Calculated properties

rhombohedral RbDyS₂(11-20)/tetragonal tellurium dioxide (100) interface; r2SCAN+rVV10; work of separation 0.812 J/m²; shortest distance across 2.13 Å; interface dipole -0.438 eV
Pm-3n W(100) on Pnma NiGe(001); r2SCAN+rVV10; work of separation 3.93 J/m²; shortest distance across 2.49 Å; contact potential 0.643 eV
orthorhombic molybdenum digermanide (101)/cubic cadmium sulfide (110) interface; r2SCAN+rVV10 (remark: this method failed a lab check: work of separation); work of separation 1.14 J/m²
cubic platinum(111)/trigonal ditantalum nitride (11-2-1) interface; r2SCAN+rVV10; work of separation 5.36 J/m²; shortest distance across 2.52 Å; contact potential 1.49 eV
bilayer As2Te3; r2SCAN+rVV10 (remark: this method failed a lab check: work of separation); work of separation 0.342 J/m²
I4/mmm In(101) on P-3m1 Ta2C(0001), fit 4; r2SCAN+rVV10; work of separation 3.31 J/m²; shortest distance across 2.93 Å; contact potential -1.07 eV
orthorhombic Ru₄Si₃(001)/tetragonal indium(001) interface; r2SCAN+rVV10; work of separation 2.38 J/m²; shortest distance across 2.70 Å; contact potential 0.502 eV
hexagonal ScAl₃C₃(10-12)/rhombohedral aluminum carbide (0001) interface, coincidence cell 2; r2SCAN+rVV10; work of separation 1.71 J/m²; shortest distance across 1.66 Å; interface dipole 0.732 eV